{"compound": "Be3ZnTe4", "space_group": "P-43m", "method": "r²SCAN", "lowest zone-centre optic mode frequency (negative when imaginary) [1/cm]": 80.97}
{"compound": "K₂SnH₆", "space_group": "P3̄m1", "method": "LDA", "lowest zone-centre optic mode frequency (negative when imaginary) [1/cm]": 116.7}
{"compound": "ordered In₁.₅Ga₀.₅S₃", "space_group": "R3", "method": "GGA-PBEsol", "lowest zone-centre optic mode frequency (negative when imaginary) [1/cm]": 63.90}
{"compound": "ordered MnIn₀.₅Ga₀.₅", "space_group": "P4/mmm", "method": "GGA-PBEsol", "lowest zone-centre optic mode frequency (negative when imaginary) [1/cm]": 105.2}
{"compound": "Ta₃Mo₅", "space_group": "Amm2", "method": "PET-OMat-S (machine-learned potential)", "lowest zone-centre optic mode frequency (negative when imaginary) [1/cm]": 115.2}
{"compound": "ordered Zr₀.₅Ti₀.₅Br₄", "space_group": "P2", "system": "using the HfZrBr₈ cell parameters", "method": "rVV10", "lowest zone-centre optic mode frequency (negative when imaginary) [1/cm]": 27.93}
{"compound": "cooperite (PtS)", "system": "at a pressure of 3 GPa", "method": "GGA-PBEsol", "lowest zone-centre optic mode frequency (negative when imaginary) [1/cm]": 108.0}
{"compound": "Ba₂Mg₂P₂O", "space_group": "I4/mmm", "method": "GGA-PBEsol", "lowest zone-centre optic mode frequency (negative when imaginary) [1/cm]": 75.37}
{"compound": "W4CuGa", "space_group": "I422", "method": "r²SCAN", "lowest zone-centre optic mode frequency (negative when imaginary) [1/cm]": 68.16}
{"compound": "HfW₂TiO₈", "space_group": "Imm2", "method": "SevenNet-0 (machine-learned potential)", "lowest zone-centre optic mode frequency (negative when imaginary) [1/cm]": -199.2}
{"compound": "BaSrHf₃O₈", "space_group": "Cm", "method": "GGA-PBEsol", "lowest zone-centre optic mode frequency (negative when imaginary) [1/cm]": 84.12, "average high-frequency dielectric constant": 3.893, "mean long-wavelength refractive index": 1.973}
{"compound": "BaCaZn", "space_group": "P4/nmm", "method": "GGA-PBEsol", "lowest zone-centre optic mode frequency (negative when imaginary) [1/cm]": 33.19, "phonon-limited in-plane resistivity ρab at 300 K [uOhm cm]": 39.43, "phonon-limited electrical resistivity ρc at 300 K [uOhm cm]": 74.69, "dimensionless electron–phonon coupling λel-ph": 0.488, "mean free path le of conduction electrons at 300 K [nm]": 4.361}